Computed values

We ran r²SCAN+rVV10 on a neutral Se vacancy in Cs2SnSe2S in C2/m (site 4i at 0.39 0 0.59, Se-rich) and found that its formation energy before relaxation is 1.65 eV and its net moment change is 0.0 Bohr magnetons. When cadmium-site indium in orthorhombic CdCu$_{2}$GeSe$_{4}$ is calculated with DFT-HSE06, the (+1/0) level relative to the valence band maximum is 0.94 eV and the (+1/0) level's depth below the conduction band minimum is 0.00 eV. We ran r²SCAN+rVV10 on the vanadium tungsten telluride VWTe$_{4}$ in #8 and found that its minimum vanadium–tellurium bond distance d$_{min}$ is 2.67 Å and its minimum tungsten–tellurium bond distance d$_{min}$ is 2.68 Å. We ran r²SCAN+rVV10 with HSE06 band edges on indium-site magnesium in In$_{2}$ZnTeSe$_{3}$ in #1 (1a site (0.49, 0.52, 0.0), most favorable growth conditions for the defect) (remark: further charges may be stable) and found that its formation energy at the VBM for charge state +1 is 2.36 eV, its formation energy at the VBM for charge state 0 is 1.43 eV and its formation energy at the VBM for charge state -1 is 1.48 eV.